Calculated properties

- OH-terminated α-cristobalite SiO2(101), 4.9 single SiOH/nm², reaction O-Hf(C5H5)(NMe2)2* + H → O-Hf(C5H5)(NMe2)* + HNMe2 (ligand's removal by a hydrogen atom; following O-H* + HfCp(NMe2)3 → O-Hf(C5H5)(NMe2)2* + HNMe2; the grafted Hf is bonded to one O of the surface), cell cross-section 1.63 nm² parallel to the surface: RPBE//r2SCAN+rVV10 (remark: not checked against measurements; the surface has already gained unpaired spins) adsorption energy before reaction (negative if bound) -0.30 eV
- Si0.5Ge0.5(100)-(2×1), with one F on each dimer atom, etch step F2(g) → 2 F (together on a further Si), with the surface's Ge-Si and Si-F parted (the first reaction of F2 near the Ge-Si back bond of (*Si)GeF3; once the site has reacted with 2 F2), Si site with initial d(Si–Si) = 2.35, 2.37, 2.37 Å and d(Si–Ge) = 2.38 Å, 1.22 nm² supercell: HSE06-D3(BJ)//r2SCAN+rVV10 (remark: not checked against measurements; one random arrangement of the alloy) adsorption energy before reaction (negative if bound) -0.05 eV, reaction energy (from the separated reactants to the product) -6.62 eV